Calculated properties

1. Cd2SeTe (space group P3m1), +3% shear strain between [0001] and [11-20]: Stillinger-Weber (force field) energy relative to the unstrained cell 1.945 meV/atom, shear stress 0.671 GPa
2. Ni₂W (space group Cmcm, orthorhombic), +2% biaxial strain in the (001) plane: MACE-MPA-0 (machine-learned potential) energy relative to the unstrained cell 13.21 meV/atom, mean in-plane stress, positive in tension 8.213 GPa
3. SnGaTi₄ (space group P-6m2, hexagonal), -0.5% biaxial strain in the (0001) plane: PET-MAD-S 1.6 (machine-learned potential) energy relative to the unstrained cell 0.826 meV/atom, mean in-plane stress, positive in tension -1.569 GPa
4. Ga5Al2As5Sb2 (space group R3m), +4.5% uniaxial strain along [0001], other dimensions held: PET-OMAD-S+D3(BJ) (machine-learned potential) energy relative to the unstrained cell 17.96 meV/atom, uniaxial stress, positive in tension 5.210 GPa
5. Pb₃GeO₈ (space group P2, monoclinic), -1.5% biaxial strain in the (001) plane: PET-OMat-S (machine-learned potential) energy relative to the unstrained cell 3.618 meV/atom, mean in-plane stress, positive in tension -3.003 GPa
6. AuCl₃ (space group P2₁/c, monoclinic), +2% biaxial strain in the (001) plane: r2SCAN+D3(BJ) energy relative to the unstrained cell 0.644 meV/atom, mean in-plane stress, positive in tension 0.283 GPa
7. In₂TeS (space group Ima2, orthorhombic), -1.2% biaxial strain in the (001) plane: PET-OMat-S (machine-learned potential) energy relative to the unstrained cell 1.116 meV/atom, mean in-plane stress, positive in tension -0.491 GPa
8. Ti₁₀ON (space group P-1, triclinic), +2% uniaxial strain along [001]: PET-OMat-S (machine-learned potential) energy relative to the unstrained cell 3.263 meV/atom, uniaxial stress, positive in tension 3.451 GPa
9. MgSiO3 (space group P21/c), +3% biaxial strain in the (100) plane, other dimensions held: r2SCAN meta-GGA energy relative to the unstrained cell 10.65 meV/atom, mean in-plane stress, positive in tension 4.705 GPa
10. S (space group P3₂21, trigonal), +1.5% biaxial strain in the (11-20) plane: MACE-MPA-0+D3(BJ) (machine-learned potential) energy relative to the unstrained cell 1.787 meV/atom, mean in-plane stress, positive in tension 0.731 GPa
11. Pb2SeS (space group P4/mmm), +3% shear strain between [001] and [110]: PET-OMAD-S (machine-learned potential) energy relative to the unstrained cell 0.866 meV/atom, shear stress 0.343 GPa
12. SnCdPb₂S₄ (space group P4mm, tetragonal), +1% biaxial strain in the (001) plane: PET-OMat-S (machine-learned potential) energy relative to the unstrained cell 1.908 meV/atom, mean in-plane stress, positive in tension 1.185 GPa
13. BaCaTi2O6 (space group Pmm2), +2.4% biaxial strain in the (100) plane: r2SCAN meta-GGA energy relative to the unstrained cell 7.750 meV/atom, mean in-plane stress, positive in tension 3.862 GPa
14. rock-salt NbC (space group Fm-3m), +3.38% shear strain between [110] and [001]: DFT (PBEsol) energy relative to the unstrained cell 6.635 meV/atom, shear stress 5.920 GPa
15. GaInPSb (space group P222₁, orthorhombic), +3% biaxial strain in the (001) plane: SG4 energy relative to the unstrained cell 11.63 meV/atom, mean in-plane stress, positive in tension 2.287 GPa
16. Zr₄Sr₃BaO₁₂ (space group P-42m, tetragonal), +0.5% biaxial strain in the (001) plane: PET-OMAD-S (machine-learned potential) energy relative to the unstrained cell 0.589 meV/atom, mean in-plane stress, positive in tension 1.355 GPa